Computed values

Q: What does GAM give for RbCsHOCl (No. 1)?
A: The shear modulus (Hill average) is 4.12 GPa, the Young's modulus (Hill average) is 11.12 GPa, the Poisson's ratio (Hill average) is 0.350, the longitudinal speed of sound in a polycrystal is 2.385 km/s and the transverse speed of sound in a polycrystal is 1.145 km/s.

Task: estimate the rVV10 result for Ga4TeS3 (P3m1).
Answer: shear modulus (Hill average) 17.31 GPa, Young's modulus (Hill average) 44.06 GPa, elastic constant C11 86.55 GPa, elastic constant C12 26.49 GPa, elastic constant C13 12.23 GPa and elastic constant C33 40.77 GPa